Simulation summary

At the LAK on r2SCAN geometries level, Zn₂SnO₄ (P₄₁₂₂) with Ce replacing 12.5% of the Zn atoms, i.e. 3.1×10²¹ Ce atoms per cm³ (neutral dopant in a periodic supercell, site coordinated by 4 O, undoped r2SCAN lattice parameters, without SOC) (remark: the same calculation in HSE06 missed its lab check; the mass is rough, as the band is strongly mixed) shows an electron conductivity effective mass of 0.608 m_e and an unscreened plasma energy ħω_p of 2.65 eV.

At the LAK on r2SCAN geometries level, cubic SrTiO3 (Pm-3m) with W on 12.5% of the Ti sites (2.1×10²¹ cm⁻³) (periodic array of neutral dopants, at the undoped r2SCAN lattice, no spin-orbit coupling) (remark: the same calculation in HSE06 missed its lab check) shows an electron conductivity effective mass of 0.870 m_e and an unscreened plasma energy ħω_p of 2.58 eV.

According to r2SCAN, AlSb (space group F-43m) doped with Se to 1.1×10²¹ cm⁻³ (6.25% substitution of Sb) (periodic dopant array, charge state q = 0, cell fixed to the undoped r2SCAN+rVV10 lattice, no SOC) (remark: the same calculation in HSE06 missed its lab check; the mass is rough, as the band is strongly mixed; the sampled k-points may miss some valleys) has an electron conductivity effective mass of 0.450 m_e and an unscreened plasma energy ħω_p of 1.81 eV.

At the LAK on r2SCAN geometries level, germanium-doped Zn₂SnO₄ (P₄₁₂₂) with Ge substituting on 3.12% of Zn sites (7.7×10²⁰ cm⁻³) (neutral dopant in a periodic supercell, site coordinated by 6 O, undoped r2SCAN lattice parameters, site symmetry 2, without SOC) (remark: the same calculation in HSE06 missed its lab check; another form is close in energy, and other methods may prefer it) shows an electron conductivity effective mass of 0.462 m_e and an unscreened plasma energy ħω_p of 2.14 eV.

At the TASK on r2SCAN geometries level, hexagonal AlN (P63mc) in which O substitutes for 1.39% of the N (dopant concentration 6.7×10²⁰ cm⁻³) (periodic neutral impurities, r2SCAN lattice of the undoped host, spin-orbit coupling neglected) (remark: the same calculation in HSE06 missed its lab check; the sampled k-points may miss some valleys) shows an electron conductivity effective mass of 0.580 m_e and an unscreened plasma energy ħω_p of 1.26 eV.

At the HSE06 on r2SCAN+rVV10 geometries level, γ-InSe (R3m) with Br on 3.12% of the Se sites (5.3×10²⁰ cm⁻³) (bulk layered crystal, periodic array of neutral dopants, site beside 3 In (in its layer's upper half, along z), at the undoped r2SCAN+rVV10 lattice, site symmetry 3m, no spin-orbit coupling) (remark: this method missed its lab check; another form is close in energy, and other methods may prefer it; the sampled k-points may miss some valleys) shows an electron conductivity effective mass of 0.337 m_e and an unscreened plasma energy ħω_p of 1.47 eV.

According to LAK on r2SCAN geometries, Cl-doped CdTe (F-43m, 4.5×10²⁰ cm⁻³, 3.12% of Te sites substituted) (periodic dopant array, charge state q = 0, cell fixed to the undoped r2SCAN+rVV10 lattice, no SOC) (remark: the same calculation in HSE06 missed its lab check; the sampled k-points may miss some valleys) has an electron conductivity effective mass of 0.392 m_e and an unscreened plasma energy ħω_p of 1.26 eV.